{"formula": "InAlP2", "sg": "P-4m2, no. 115", "case": "(100) in-plane biaxial strain of +0.8%", "xc": "GLLB-SC", "mh* (harmonic average over directions) [m_e]": 0.298}